Calculated properties

compound & symmetry & system & method & remark & ²⁹Si isotropic hf coupling (A_xx + A_yy + A_zz)/3 [MHz] & ²⁹Si dipolar hyperfine coupling T (A∥ = a_iso + 2T) [MHz] \\
\hline
diamond cubic Si & Fd-3m & S on Si's site next to a vacancy of Si, charge -1, spin 1/2, about Cs symmetry, nucleus: Si with 4 Si at 2.36 to 2.38 Å, 6.24 Å from the atom with the most spin, mean of 2 alike & PBEsol on HSE06 geometries & not a gapped ground state in this method; sensitive to the k-mesh; rough, as it's sensitive to the k-mesh; the isotropic part lacks core polarization & -7.05 & -0.83 \\